Computed values

1. Si-I, monovacancy next to a substitutional arsenic impurity, charge 0, spin 1/2, about Cs symmetry, nucleus: Si with 3 Si at 2.34 Å, with the most spin: DFT-HSE06 N↑ − N↓ in the atom's Voronoi cell 0.539 electrons, spin-up minus spin-down s occupation in the atom's PAW sphere 0.038 electrons, l = 1 component of the spin population in the atom's PAW sphere 0.179 electrons, d-projected spin magnetization within the atom's PAW sphere -0.002 electrons
2. 3C-SiC, silicon-site vacancy next to a carbon-site vacancy, 3C polytype, charge +1, spin 3/2, about C3v symmetry, nucleus: Si with 4 C at 1.88 to 1.89 Å, 4.61 Å from the atom with the most spin, mean of 3 alike: r2SCAN on HSE06 geometries (remark: a state with opposed spins is lower; not HSE06's ground state) N↑ − N↓ in the atom's Voronoi cell 0.007 electrons
3. β-Si3N4 (No. 176), iron replacing silicon, charge -2, spin 2, about Cs symmetry, nucleus: Si with 4 N at 1.65 to 1.76 Å, 3.02 Å from the atom with the most spin, mean of 2 alike: PBEsol on HSE06 geometries N↑ − N↓ in the atom's Voronoi cell 0.008 electrons
4. monoclinic HfO2 (P21/c), N on O's site, charge +2, spin 1/2, on the O site with 3 Hf at a mean 2.08 Å, about C1 symmetry, nucleus: Hf with 6 O at 2.03 to 2.28 Å and 1 N at 2.14 Å, 2.14 Å from the atom with the most spin: DD-PBE0 on HSE06 geometries N↑ − N↓ in the atom's Voronoi cell -0.005 electrons
5. alpha-quartz SiO2, nitrogen replacing oxygen next to gallium replacing silicon, charge -1, spin 1/2, about C1 symmetry, nucleus: Si with 3 O at 1.62 to 1.63 Å and 1 N at 1.69 Å, 1.69 Å from the atom with the most spin: DFT-HSE06 N↑ − N↓ in the atom's Voronoi cell 0.019 electrons, spin-up minus spin-down s occupation in the atom's PAW sphere -0.005 electrons, l = 1 component of the spin population in the atom's PAW sphere -0.004 electrons, d-projected spin magnetization within the atom's PAW sphere 0.012 electrons